tetragonal BaMg2Cu2 intermetallic in I4/mmm by DFT-PBEsol => wavenumber of the lowest-lying optical phonon at the Brillouin zone centre (negative if imaginary) 95.13 1/cm, 300 K lattice-scattering resistivity in the basal plane 16.61 μΩ cm, phonon-limited resistivity along the c axis at room temperature 15.33 μΩ cm, electron-phonon coupling strength λ 0.358, electron MFP at room temperature 8.959 nm
Ir4Ni in R-3m, -1% biaxial strain in the (0001) plane by DFT-r2SCAN => perpendicular strain ε⊥ along the (0001) normal 0.586 %
trigonal Cs3F2I in P-3m1 by DFT-r2SCAN (remark: without LO-TO splitting) => top zone-centre optical mode 190 1/cm
SrPb2Br5Cl in Cm by DFT-PBEsol => wavenumber of the lowest-lying optical phonon at the Brillouin zone centre (negative if imaginary) 15.95 1/cm, mean high-frequency relative permittivity 4.297, orientationally averaged refractive index in the long-wavelength limit 2.073
monoclinic In2H2O2SeS in Pm by r2SCAN+D4 (remark: doubtful: it includes the strain energy of another functional's geometry) => enthalpy of formation -1.12 eV per atom
rhombohedral hafnium titanium carbide HfTi2C2 in R-3m by PBEsol+DMFT => maximum dynamically screened moment of a d shell in the paramagnetic state 0.110 μB, largest instantaneous d-shell magnetic moment 1.533 μB, ratio of the quasiparticle effective mass to the band mass 1.106
AcZn2PN4 in I-42m, +2.25% biaxial strain in the (100) plane by r2SCAN+rVV10 => atomic volume 12.7 Å3/atom
hexagonal calcium nickel silicide CaNi2Si in P6_3/mmc by PBEsol+DMFT => maximum dynamically screened moment of a d shell in the paramagnetic state 0.039 μB, largest instantaneous d-shell magnetic moment 0.932 μB, ratio of the quasiparticle effective mass to the band mass 1.179
orthorhombic LaSeCl in Pmmn by r2SCAN+rVV10+SOC => orientationally averaged effective hole mass (harmonic average) 0.686 m₀
orthorhombic calcium thallium aluminum sulfide CaTlAlS4 in Cmcm by B3LYP => calculated minimum direct energy gap 2.041 eV
monoclinic BaCaMg4Sb2Bi2 in Cm by mTASK (remark: doubtful) => effective mass of electrons 0.36 m₀
cubic SnC2N4 in Pn-3m by DFT-PBEsol => atomic volume 27.8 Å3/atom
TiNbFe in Imma by HISS => N(E) within ~0.2 eV of EF 0.596 states/eV per atom
cubic titanium ruthenium germanide TiRu2Ge in Fm-3m, +1.8% [110]/[001] shear strain by DFT-HSE06 (remark: doubtful) => calculated minimum direct energy gap 0.829 eV
rhombohedral BaPt2Ni intermetallic in R-3m, same cell size and shape as BaIr2Ni by HSE12s+SOC => calculated band gap 0.00 eV
4H-SnS2, pressurized to 1.5 GPa by r2SCAN+rVV10 => calculated minimum direct energy gap 1.775 eV [lab value: SnS2 (CdI2 type, P-3m1) at ambient pressure: smallest direct gap = 2.88 eV (single crystal, forbidden direct transitions, optical absorption)]